At the GGA-PBEsol level, S substituting for O in BaLaO (P4/nmm) (1 in 8) (remark: doubtful: it relaxed to a cell whose proportions differ from the given one's by over 8%) shows a DOS near E_F (about ±0.4 eV) of 1.224 states/eV per atom.

According to HSEsol, tantalum disulfide (TaS2) (R-3m) has a DOS near E_F (about ±0.4 eV) of 0.363 states/eV per atom.

At the TM level, Rh(Co) (site 2 of 3) in La2Co5B4 (Fmmm) (site fraction 1/15) shows a DOS near E_F (about ±0.4 eV) of 0.461 states/eV per atom.

According to LDA, Bi(Sn) in D019 Ti3Sn (site fraction 1/6) has a DOS near E_F (about ±0.4 eV) of 1.291 states/eV per atom.

According to GGA-PBEsol, melilite-type Eu2MgSi2O7 has a DOS near E_F (about ±0.4 eV) of 1.415 states/eV per atom, a spin polarization near E_F of 99.26 % and a maximum site-projected spin moment of 6.776 μ_B.

According to r2SCAN+SOC, BaPt2Zn4 (P42/mnm) has a DOS near E_F (about ±0.4 eV) of 0.282 states/eV per atom.

At the HISS level, Ta3Nb5As3P5 (P1) shows a DOS near E_F (about ±0.4 eV) of 0.126 states/eV per atom.

According to HISS, Mg(Nb)[0] in MgNbPd6 (P4/mmm) (32-atom supercell) has a DOS near E_F (about ±0.4 eV) of 0.382 states/eV per atom.

According to GGA-PBEsol, a neutral S vacancy in Pd3Sb2S2 (I213) (28-atom cell) has a DOS near E_F (about ±0.4 eV) of 0.321 states/eV per atom.

At the r²SCAN level, CrCo7Rh (Imm2) (remark: doubtful) shows a DOS near E_F (about ±0.4 eV) of 0.917 states/eV per atom.

At the GGA-PBEsol level, Nb(Mo) in VMo2CrN4 (P-6m2) (site fraction 1/8) shows a DOS near E_F (about ±0.4 eV) of 0.459 states/eV per atom.

According to GGA-PBEsol, Hf5TiSi6 (C2) has a DOS near E_F (about ±0.4 eV) of 0.331 states/eV per atom, a G_Hill of 99.70 GPa, an isotropic Young's modulus in the Voigt–Reuss–Hill (VRH) scheme of 247.5 GPa, a highest Gamma-point phonon wavenumber of the calculated cell of 448.6 cm-1, an energy relative to the composition-weighted average of TiSi and HfSi in their Cmcm forms of 12.30 meV/atom and a Hill-averaged Poisson ratio of 0.241.

According to MVS, Ti5Si3 (P63/mcm) has a DOS near E_F (about ±0.4 eV) of 0.627 states/eV per atom.

According to GGA-PBEsol, Au(Ag) in Ba2RhAgN (P4/mmm) (site fraction 1/6) has a DOS near E_F (about ±0.4 eV) of 0.395 states/eV per atom.

According to r2SCAN+rVV10, As(P) (next to 6 Cr and 3 Nb) in NbCrP (P31m) (site fraction 1/9) has a DOS near E_F (about ±0.4 eV) of 0.584 states/eV per atom, a total spin magnetic moment of the cell of 0.000 μ_B and a maximum site-projected spin moment of 0.000 μ_B.

At the r²SCAN level, La2Y3PdPt (P-1) shows a DOS near E_F (about ±0.4 eV) of 1.122 states/eV per atom and an energy relative to the composition-weighted average of La2Y3Pt2 and La2Y3Pd2 in their C2/m forms of -0.589 meV/atom.